Computed values

r²SCAN+rVV10 run on FeZr₆Br₁₄ [Cmce, no. 64] finished: ∂Eg/∂p = -20.0 meV/GPa, calculated hydrostatic deformation potential of the gap (dE_g/dlnV) = 0.48 eV, calculated volume deformation potential of the minimum direct band gap = 0.39 eV, K = 24.0 GPa
r²SCAN+rVV10 run on BaZnS₂ [Pnma, no. 62] finished: ∂Eg/∂p = -83.5 meV/GPa, calculated hydrostatic deformation potential of the gap (dE_g/dlnV) = 4.52 eV, calculated volume deformation potential of the minimum direct band gap = 4.52 eV, K = 54.1 GPa
r²SCAN+rVV10 run on dichloroquinacridone (C₂₀H₁₀Cl₂N₂O₂) [P-1, no. 2] finished: ∂Eg/∂p = -37.2 meV/GPa, calculated hydrostatic deformation potential of the gap (dE_g/dlnV) = 0.60 eV, calculated volume deformation potential of the minimum direct band gap = 0.13 eV, K = 16.2 GPa
r²SCAN+rVV10 run on SiS2-type beryllium bromide finished: ∂Eg/∂p = -268 meV/GPa, calculated hydrostatic deformation potential of the gap (dE_g/dlnV) = 2.87 eV, calculated volume deformation potential of the minimum direct band gap = 3.99 eV, K = 10.7 GPa
r²SCAN+rVV10 run on C₁₀H₁₁BrN₄ [P-1, no. 2] finished: ∂Eg/∂p = -114 meV/GPa, calculated hydrostatic deformation potential of the gap (dE_g/dlnV) = 1.37 eV, calculated volume deformation potential of the minimum direct band gap = 1.07 eV, K = 12.0 GPa
r2SCAN meta-GGA run on KAg₃Mg₄F₁₂ [Im-3, no. 204] finished: ∂Eg/∂p = 10.8 meV/GPa, calculated hydrostatic deformation potential of the gap (dE_g/dlnV) = -0.98 eV, calculated volume deformation potential of the minimum direct band gap = -0.98 eV, K = 90.7 GPa
r2SCAN meta-GGA run on Rb₂CoAgH₆ [P-3m1, no. 164] finished: ∂Eg/∂p = 48.8 meV/GPa, calculated hydrostatic deformation potential of the gap (dE_g/dlnV) = -1.09 eV, calculated volume deformation potential of the minimum direct band gap = -1.39 eV, K = 22.3 GPa
r2SCAN meta-GGA run on NaBa₃RuO₆ [R-3c, no. 167] finished: ∂Eg/∂p = -7.3 meV/GPa, calculated hydrostatic deformation potential of the gap (dE_g/dlnV) = 0.68 eV, calculated volume deformation potential of the minimum direct band gap = 0.76 eV, normalized volume derivative of the magnetic moment, (V/M)(dM/dV) = 0.09, K = 93.3 GPa
r²SCAN+rVV10 run on Rb₂YBiSe₄ [P2/m, no. 10] finished: ∂Eg/∂p = 36.2 meV/GPa, calculated hydrostatic deformation potential of the gap (dE_g/dlnV) = -1.44 eV, calculated volume deformation potential of the minimum direct band gap = -1.72 eV, K = 39.8 GPa
r2SCAN meta-GGA run on silver sulfite (Ag₂SO₃) [P2₁/c, no. 14] finished: ∂Eg/∂p = -22.0 meV/GPa, calculated hydrostatic deformation potential of the gap (dE_g/dlnV) = 1.15 eV, calculated volume deformation potential of the minimum direct band gap = 1.19 eV, K = 52.4 GPa
r2SCAN meta-GGA run on TeO2 [C2] finished: ∂Eg/∂p = -34.6 meV/GPa, calculated hydrostatic deformation potential of the gap (dE_g/dlnV) = 0.88 eV, calculated volume deformation potential of the minimum direct band gap = 1.06 eV, K = 25.4 GPa; vs experimental value: TeO2 (tetragonal, P41212): bulk modulus 44.4 GPa
r²SCAN+rVV10 run on Ca₄Te₃S [P2/c, no. 13] finished: ∂Eg/∂p = -62.6 meV/GPa, calculated hydrostatic deformation potential of the gap (dE_g/dlnV) = 2.85 eV, calculated volume deformation potential of the minimum direct band gap = 2.85 eV, K = 45.5 GPa
r2SCAN meta-GGA run on KMg(NH)(NH2) [Pnma] finished: ∂Eg/∂p = 215 meV/GPa, calculated hydrostatic deformation potential of the gap (dE_g/dlnV) = -3.78 eV, calculated volume deformation potential of the minimum direct band gap = -3.78 eV, K = 17.6 GPa
r²SCAN+rVV10 run on MnSbSe₂Br [Pnma, no. 62] finished: ∂Eg/∂p = 9.4 meV/GPa, calculated hydrostatic deformation potential of the gap (dE_g/dlnV) = -0.34 eV, calculated volume deformation potential of the minimum direct band gap = 0.37 eV, normalized volume derivative of the magnetic moment, (V/M)(dM/dV) = 0.11, K = 36.5 GPa
r²SCAN+U run on manganese(III) phosphate (MnPO₄) [C2/c, no. 15] finished: ∂Eg/∂p = -22.0 meV/GPa, calculated hydrostatic deformation potential of the gap (dE_g/dlnV) = 1.65 eV, normalized volume derivative of the magnetic moment, (V/M)(dM/dV) = 0.11, K = 75.3 GPa
r²SCAN+rVV10 run on K₂TcBr₂Cl₄ [C2/m, no. 12] finished: ∂Eg/∂p = -97.4 meV/GPa, calculated hydrostatic deformation potential of the gap (dE_g/dlnV) = 1.79 eV, calculated volume deformation potential of the minimum direct band gap = 1.44 eV, normalized volume derivative of the magnetic moment, (V/M)(dM/dV) = 0.10, K = 18.4 GPa